DFT results

| Crystal | Space group | System | Theory | Remark | Result |
|---|---|---|---|---|---|
| amorphous InGaZnO4 of low density (5.53 g/cm³) | - | O atom (of those within 4 Å) whose 1s level changes most at an O vacancy (charge +2) | r2SCAN with a full core hole | such values missed their lab check; a learned potential made the glass; some sites include a lasting rearrangement of the glass | shift of the intensity-weighted mean energy of the oxygen K-edge absorption from the same atom's defect-free value, averaged across 16 sites -0.09 eV; minimum signed shift among 16 sites of the O K-edge NEXAFS centroid from that of the same atom in the defect-free cell -0.41 eV; shift in the centre of gravity of the O K-edge absorption with respect to the same atom in the absence of the defect, maximum across 16 sites 0.56 eV; variability (1 SD) of the shift in the intensity-weighted mean energy of the O K-edge absorption across 16 sites 0.22 eV |
| free-standing 2H-MoTe2 monolayer with Rh at the Mo site | - | - | r2SCAN+rVV10+SOC | such values missed their lab check | E(+/2+) - E_VBM -0.47 eV; E_CBM - E(+/2+) 1.51 eV; Fermi-level position of the +2/+1 charge-state transition, with the vacuum level as zero -5.41 eV; E(0/+) - E_VBM 0.16 eV; E_CBM - E(0/+) 0.88 eV; Fermi-level position of the +1/0 charge-state transition, with the vacuum level as zero -4.79 eV |
| H impurity at the bcc Mo Σ5 (310)[001] symmetric tilt GB | - | interstitial, 3.19 solute atoms per nm² | r2SCAN meta-GGA | - | d_min(H-Mo) 1.99 Å; Bader charge on the hydrogen solute -0.45 e; segregation-induced normal expansion of the grain boundary, relative to the undecorated boundary 0.03 Å |
| adsorption system of SiH3(OH) on hydroxylated Al2O3(0001) (α phase), 15.3 bridging OH nm^-2 | - | coverage 0.73 per nm², intact | HSE06-D3//r2SCAN+rVV10 | not checked against measurements | E_ads (negative for stable adsorption) -0.88 eV |
| gas-phase addition of H2O to rhodium mono(acetylacetonate) affording RhH(acac)(OH) | - | acac: acetylacetonate | ωB97X-D3(BJ) | a ground state's spin is unsure | Δ‡S at 298 K and 1 bar (triplet path, vs. separated reactants) -137.7 J/(mol K); ZPE correction to ΔH‡ (triplet surface, relative to separated reactants) -5.2 kJ/mol |
| nickel cluster containing 6 atoms on alpha-cristobalite SiO2(101), single silanol density 4.9 per nm² | - | lowest form found, unreacted with the surface | DFT (PBEsol) | the same calculation in r2SCAN+rVV10 missed its lab check; may include a change of the surface itself; rests on an intact structure that is metastable against reacting with the surface; the program warned about an electronic state | energy per atom to break the cluster up completely into isolated adatoms on the surface 1.20 eV; ΔE for detaching one adatom to infinite separation on the surface 1.74 eV; formation energy per metal atom (reference: bulk metal) 2.24 eV; energy released per atom on forming the adsorbed cluster from free gas-phase atoms (positive if exothermic) 3.22 eV; fragmentation energy, N → 4 + 2 atoms, both fragments adsorbed 2.87 eV; fragmentation energy, N → 3 + 3 atoms, both fragments adsorbed 3.06 eV |
| 5-cation-layer unsupported (011) slab of polar Pmn2_1 HfO2 | - | indexed on a 3.4 × 5.1 × 3.8 Å cell, with 1 × (OH⁻ added on the positive face and H⁺ added on the negative face) per 43 Å² cell, faces named by its polarization as cut | r2SCAN on r2SCAN+rVV10 geometries | not checked against measurements; the film left that phase as it relaxed, and what it became depends on the search | surface excess energy per unit area relative to the parent crystal and gaseous H2O at 0 K, averaged over both sides 0.917 J/m²; E − E_ref (ref.: bulk monoclinic P21/c with isolated H2O at 0 K) 373.6 meV per cation |
| RuAl(110) (clean surface) | - | O atom (bonded to W, and to Al and Ru of the surface) of intact adsorbed WOCl4, coverage 1.00 per nm² | r2SCAN ΔSCF on r2SCAN+rVV10 geometries | not checked against measurements; at best metastable, as a reacted form is lower | O 1s binding energy shift relative to O bonded to W in gas-phase WOCl4 (work function of the adsorbate-free surface added) -3.31 eV; O 1s BE shift, initial-state part (adsorbate-free surface WF added, reference: O bonded to W in gas-phase WOCl4) -0.66 eV; screening term in ΔE_B(O 1s) relative to W-bound O in WOCl4(g), with the adsorbate-free work function φ added to the Fermi-referenced E_B -2.65 eV |
| 4-layer WSe2 nanosheet with AbA–BcB–AbA–BcB interlayer registry | - | sites lettered from the bottom, anions in capitals, doped by two symmetric gates, carriers at 300 K, atoms held fixed | rev-vdW-DF2 with spin-orbit coupling | not checked against measurements | fraction of the 2DHG in layer 1 from the bottom at sheet density p_s = 3×10¹³ cm⁻² 0.28; fraction of the 2DHG in layer 2 from the bottom at sheet density p_s = 3×10¹³ cm⁻² 0.23; fraction of the 2DHG in layer 3 from the bottom at sheet density p_s = 3×10¹³ cm⁻² 0.13; fraction of the 2DHG in layer 4 from the bottom at sheet density p_s = 3×10¹³ cm⁻² 0.37; fraction of the 2DHG in layer 1 from the bottom at sheet density p_s = 1×10¹³ cm⁻² 0.16; fraction of the 2DHG in layer 2 from the bottom at sheet density p_s = 1×10¹³ cm⁻² 0.34 |
| gas-phase reaction Zr(NMe2)3(NEt2) → Zr(NHEt)(NMe2)3 + C2H4 | - | - | transition-state theory on CCSD(T)//PBE0-D3(BJ) | not checked against measurements | log10 of the high-pressure-limit unimolecular rate constant k∞ in s⁻¹ at 200 °C -17.0; log10 of the high-pressure-limit unimolecular rate constant k∞ in s⁻¹ at 300 °C -11.7; log10 of the high-pressure-limit unimolecular rate constant k∞ in s⁻¹ at 400 °C -7.9 |
| GaP | F-43m | Sn on Ga's site at the antiphase boundary on (110), after sliding sideways from the ideal structure, charge +1 | HSE06 on r2SCAN geometries (VASP) | not checked against measurements | ΔE_seg (site adjacent to the fault plane, nearest position, negative = segregation favored) -0.324 eV |
| alpha-Ge | - | substitutional Ru dopant, net spin 0 μB at charge 0 and 1 μB at charge -1 | HISS + one-dimensional multiphonon theory with HSE06 coupling | the carrier changes its orbital on the way; from an extrapolated curve; other routes probably dominate; such values missed their lab check badly, and real capture can be far faster | hole-capture cross section of the -1 charge state at 300 K, direct multiphonon process 1.3e-23 cm² |
| CH3OH adsorbed on Cl-precovered Ir(111) with 7.8 Cl atoms per nm² | - | 1.03 nm² cell | rev-vdW-DF2 | the layer rearranges into a higher form than its reference, and a lower one may exist; the search may have missed a lower arrangement of the layer | net QTAIM charge on the adsorbate 0.13 e; ΔWF on adsorption -0.56 eV; upper end of the adsorbate's harmonic vibrational spectrum 3085 1/cm |
| AlN(0001) with OH (θ = 3/4) and H2O (θ = 1/4) coadsorbed on separate top-layer Al atoms | - | surface Al atom (bonded to O and 3 N; 1.8 Å below the surface's top heavy atom; one of 12 alike) | HSE06 ΔSCF on r2SCAN+rVV10 geometries | its lab check passed, but had no case like this; the slab has an unscreened polarization field; the surface is metastable, as it has a lower form; its calibration, in a metal, may not carry over | Al 2p3/2 BE (vs. E_vac, one-point calibration to experiment) 78.28 eV |
| the gas-phase ion-pair formation e⁻ + GeCl(NH2)3 → GeCl(NH2)2⁺ + NH2⁻ + e⁻ | - | - | CCSD(T)//ωB97X-D3(BJ) | not checked against measurements | reaction threshold energy from thermochemistry at 0 K 9.84 eV |
| SiCl2 adsorbed on Co/Si-terminated CoSi(100) | - | - | r2SCAN+rVV10//rev-vdW-DF2 | the same calculation in rev-vdW-DF2 missed its lab check; the slab's lower magnetic state isn't used | adsorption energy (negative values indicate binding) -2.89 eV; reaction energy to form it from the gases HCl, SiH4 and H2 -2.81 eV |
| the reaction HN(CH3)2* → N(CH3)2* + H* on Ni-terminated δ-Ni2Si(100) (axes b < a < c) | - | - | optB88-vdW//rev-vdW-DF2 | the same calculation in rev-vdW-DF2 missed its lab check | activation energy from the adsorbed reactant 1.49 eV; energy of the activated complex relative to the reactant in the gas phase -0.07 eV |
| hydroxyl-terminated hexagonal La2O3(0001) with a surface OH density of 10.0 nm⁻² | - | surface O atom (bonded to 5 La; 3.2 Å below the surface's top heavy atom; one of 4 alike) | r2SCAN on r2SCAN+rVV10 geometries | one of several forms of this termination; the surface is metastable, as it has a lower form | Bader atomic charge q(O) in the electronic ground state -1.37 e; range of initial-state O 1s core-level shifts among like atoms (max − min) 0.25 eV |
| hcp Ru(0001) / D513 Pd2Al3(11-20) junction | - | listed from the bottom up, matched at 12:2 surface cells, strained by up to 2.4%, close-packed rows parallel | DFT (PBEsol) | the same calculation in r2SCAN missed its lab check; an idealized interface | W_ad (Pd2Al3 on Ru) 3.77 J/m² |
| Si in place of one Ir atom 0.6 Å below the Si-terminated IrSi(011) surface | - | axes b < a < c, Si relaxes off the site | rev-vdW-DF2 | metastable, as the impurity lies lower away from the site | Si height above the topmost atoms of the clean surface 0.70 Å; Si displacement from the ideal lattice site 2.31 Å; minimum Si–Ir interatomic distance 2.41 Å; r(Si–Si) to the nearest neighbouring Si atom 2.44 Å; Bader net atomic charge Q(Si) 0.59 e; maximal displacement magnitude among host atoms 0.48 Å |
| the gas-phase dissociative ionization e⁻ + Fe(CO)4(SMe2) → Fe(CO)4 + Me2S⁺ + 2 e⁻ | - | - | ωB97M-V//ωB97X-D3(BJ) | not checked against measurements; the double hybrid and the other functionals disagree; a ground state's spin is unsure | reaction threshold energy from thermochemistry at 0 K 9.62 eV |
| a shorted capacitor of wurtzite AlN (0001) between Mo-ended MoN(0001) electrodes | - | 8 cation planes thick, NiAs-type MoN strained to fit the film, abrupt single-domain model | r2SCAN+rVV10 | the same calculation in HSE06 missed its lab check | electron Schottky barrier height with polarization pointing away from the interface 2.46 eV; φ_Bn at the interface where P points from the film into the electrode 3.11 eV; p-type Schottky barrier with polarisation pointing away from the interface 2.48 eV; hole SBH at the interface on the head side of the polarization vector 1.83 eV |
| gaseous ethylenediamine | - | N atom (bonded to 2 H and C; N-C 1.46 Å), isolated molecule | r2SCAN on r2SCAN+rVV10 geometries | - | Bader atomic charge q(N) in the electronic ground state -1.19 e; net Bader charge of the core-ionized nitrogen atom, core-hole charge included -1.20 e |
| Nb2P5 | Pnma, orthorhombic | - | rev-vdW-DF2 | - | d_min(Nb-Nb) 2.998 Å; shortest Nb-P interatomic distance 2.501 Å; d_min(P-P) 2.176 Å |